Simulation summary

Task: estimate the DFT-r2SCAN result for OsAl2 in I4/mmm.
Answer: Os RMS displacement per axis at 0 K 0.025 angstrom and Al RMS displacement per axis at 0 K 0.046 angstrom

Task: estimate the r²SCAN+U result for CoF2 in Pa-3, #205.
Answer: Co RMS displacement per axis at 0 K 0.042 angstrom and F RMS displacement per axis at 0 K 0.060 angstrom

Task: estimate the DFT-r2SCAN result for MgSnO3 in R3c.
Answer: Mg RMS displacement per axis at 0 K 0.049 angstrom, Sn RMS displacement per axis at 0 K 0.029 angstrom and O RMS displacement per axis at 0 K 0.052 angstrom

Q: What does DFT-r2SCAN give for CdZr4(PO4)6 in R-3?
A: The Cd RMS displacement per axis at 0 K is 0.045 angstrom, the Zr RMS displacement per axis at 0 K is 0.034 angstrom, the P RMS displacement per axis at 0 K is 0.040 angstrom and the O RMS displacement per axis at 0 K is 0.063 angstrom.

Q: What does DFT-r2SCAN give for CdSeO4·H2O in P21/c, #14?
A: The Cd RMS displacement per axis at 0 K is 0.043 angstrom, the H RMS displacement per axis at 0 K is 0.132 angstrom, the Se RMS displacement per axis at 0 K is 0.039 angstrom and the O RMS displacement per axis at 0 K is 0.066 angstrom.

Q: What does r²SCAN+rVV10 give for Cs2GeCl6 in Fm-3m, #225?
A: The Cs RMS displacement per axis at 0 K is 0.049 angstrom, the Ge RMS displacement per axis at 0 K is 0.046 angstrom and the Cl RMS displacement per axis at 0 K is 0.061 angstrom.

Task: estimate the DFT-r2SCAN result for CaLaAgF6 in P3, #143.
Answer: Ag RMS displacement per axis at 0 K 0.064 angstrom, Ca RMS displacement per axis at 0 K 0.049 angstrom, La RMS displacement per axis at 0 K 0.033 angstrom and F RMS displacement per axis at 0 K 0.063 angstrom

Task: estimate the DFT-r2SCAN result for Ag6CrF12 in R-3, #148.
Answer: Ag RMS displacement per axis at 0 K 0.046 angstrom, Cr RMS displacement per axis at 0 K 0.043 angstrom and F RMS displacement per axis at 0 K 0.076 angstrom

Task: estimate the DFT-r2SCAN result for Be3P2 in P42/nmc.
Answer: Be RMS displacement per axis at 0 K 0.071 angstrom and P RMS displacement per axis at 0 K 0.048 angstrom

Q: What does r²SCAN+rVV10 give for CaSn(H2PO2)6 in R-3, #148?
A: The Ca RMS displacement per axis at 0 K is 0.055 angstrom, the Sn RMS displacement per axis at 0 K is 0.039 angstrom, the H RMS displacement per axis at 0 K is 0.148 angstrom, the P RMS displacement per axis at 0 K is 0.057 angstrom and the O RMS displacement per axis at 0 K is 0.074 angstrom.

Q: What does r²SCAN+U give for MgMn2GaO6 in P1, #1?
A: The Mg RMS displacement per axis at 0 K is 0.049 angstrom, the Mn RMS displacement per axis at 0 K is 0.035 angstrom, the Ga RMS displacement per axis at 0 K is 0.036 angstrom and the O RMS displacement per axis at 0 K is 0.052 angstrom.

Q: What does DFT-r2SCAN give for NaTiO(PO4) in P21/c?
A: The Na RMS displacement per axis at 0 K is 0.073 angstrom, the Ti RMS displacement per axis at 0 K is 0.040 angstrom, the P RMS displacement per axis at 0 K is 0.039 angstrom and the O RMS displacement per axis at 0 K is 0.056 angstrom.

Task: estimate the r²SCAN+U result for La2NiTiO6 in P21/c, #14.
Answer: La RMS displacement per axis at 0 K 0.034 angstrom, Ni RMS displacement per axis at 0 K 0.038 angstrom, Ti RMS displacement per axis at 0 K 0.037 angstrom and O RMS displacement per axis at 0 K 0.057 angstrom

Task: estimate the DFT-r2SCAN result for LiInSi2O6 pyroxene.
Answer: Li RMS displacement per axis at 0 K 0.087 angstrom, In RMS displacement per axis at 0 K 0.033 angstrom, Si RMS displacement per axis at 0 K 0.040 angstrom and O RMS displacement per axis at 0 K 0.056 angstrom

Task: estimate the DFT-r2SCAN result for Ca3Sc2Si3O12 garnet.
Answer: Ca RMS displacement per axis at 0 K 0.046 angstrom, Sc RMS displacement per axis at 0 K 0.039 angstrom, Si RMS displacement per axis at 0 K 0.039 angstrom and O RMS displacement per axis at 0 K 0.053 angstrom

Task: estimate the DFT-r2SCAN result for TaGe in P213, #198.
Answer: Ta RMS displacement per axis at 0 K 0.028 angstrom and Ge RMS displacement per axis at 0 K 0.037 angstrom

Task: estimate the DFT-r2SCAN result for monoclinic GdNbO4.
Answer: Gd RMS displacement per axis at 0 K 0.031 angstrom, Nb RMS displacement per axis at 0 K 0.033 angstrom and O RMS displacement per axis at 0 K 0.057 angstrom

Task: estimate the r²SCAN+rVV10 result for K2TeS3 in P21/c.
Answer: K RMS displacement per axis at 0 K 0.067 angstrom, Te RMS displacement per axis at 0 K 0.046 angstrom and S RMS displacement per axis at 0 K 0.064 angstrom

Q: What does DFT-r2SCAN give for GeSi in C2/m, #12?
A: The Ge RMS displacement per axis at 0 K is 0.041 angstrom and the Si RMS displacement per axis at 0 K is 0.048 angstrom.

Task: estimate the DFT-r2SCAN result for SmCuO2 in R-3m, #166.
Answer: Sm RMS displacement per axis at 0 K 0.036 angstrom, Cu RMS displacement per axis at 0 K 0.050 angstrom and O RMS displacement per axis at 0 K 0.056 angstrom

Q: What does DFT-r2SCAN give for In2SnO5 in Cmcm, #63?
A: The In RMS displacement per axis at 0 K is 0.033 angstrom, the Sn RMS displacement per axis at 0 K is 0.030 angstrom and the O RMS displacement per axis at 0 K is 0.058 angstrom.

Task: estimate the DFT-r2SCAN result for hexagonal Li3P in P63/mmc.
Answer: Li RMS displacement per axis at 0 K 0.094 angstrom and P RMS displacement per axis at 0 K 0.053 angstrom

Q: What does DFT-r2SCAN give for Zr3NbC4 in R-3m?
A: The Zr RMS displacement per axis at 0 K is 0.030 angstrom, the Nb RMS displacement per axis at 0 K is 0.033 angstrom and the C RMS displacement per axis at 0 K is 0.052 angstrom.

Task: estimate the DFT-r2SCAN result for LaSc3S6 in P21/m, #11.
Answer: La RMS displacement per axis at 0 K 0.035 angstrom, Sc RMS displacement per axis at 0 K 0.048 angstrom and S RMS displacement per axis at 0 K 0.050 angstrom